{"compound": "rhombohedral alumina (Al₂O₃)", "space_group": "R3m", "measured": "Al2O3 (phase not stated): band gap = 8.8 eV (direct)", "method": "LDA (VWN)", "calculated bandgap energy [eV]": 4.22}
{"compound": "orthorhombic HfAuAgZn", "space_group": "Imm2", "method": "r2SCAN+D3(BJ)-ATM", "density of electronic states g(E) within roughly 0.4 eV on either side of the Fermi level [states/eV per atom]": 0.362}
{"compound": "orthorhombic WRuCoNi", "space_group": "Pmmm", "system": "+2% equibiaxial strain in (001)", "method": "rev-vdW-DF2", "magnetic moment [μ_B/atom]": 0.16}
{"compound": "cubic Cu₄AlSn", "space_group": "F4̄3m", "method": "HSE06 hybrid DFT", "calculated bandgap energy [eV]": 0.00}
{"compound": "trigonal Pd₂CuAl₃", "space_group": "P3̄m1", "method": "GGA-PBEsol", "bulk modulus K [GPa]": 159}
{"compound": "beta-lead dioxide", "space_group": "P4₂/mnm", "system": "[100] axis strained uniaxially by +1.5%", "measured": "unstrained PbO2 (β, P42/mnm): optical gap = 1.7 eV", "method": "B3LYP", "remark": "doubtful", "calculated bandgap energy [eV]": 0.19}
{"compound": "LaBrI2", "space_group": "P21/m", "method": "HSE06 hybrid DFT", "effective mass of electrons [mₑ]": 1.07}
{"compound": "V3Mo2Pd", "space_group": "P4/mmm", "method": "HSE06 hybrid DFT", "density of electronic states g(E) within roughly 0.2 eV on either side of the Fermi level [states/eV per atom]": 0.745}
{"compound": "RbCdP", "space_group": "P4/nmm", "system": "on the lattice of KCdP", "method": "r2SCANh", "calculated bandgap energy [eV]": 1.40}
{"compound": "La3Zn2Si", "space_group": "Cmmm", "method": "HSE06 hybrid DFT", "atomic volume [A^3/atom]": 26.4}
{"compound": "hexagonal vanadium ditelluride (VTe₂)", "space_group": "P6̄m2", "system": "lattice parameters set to MoTe₂ values", "method": "TASK", "maximum local spin moment [Bohr magnetons]": 1.487}
{"compound": "3R-molybdenum disulfide", "space_group": "R3m", "method": "PET-MAD-S 1.6+D3(BJ) (machine-learned potential)", "softest optical mode frequency at q = 0 (negative if unstable) [cm⁻¹]": 261.5}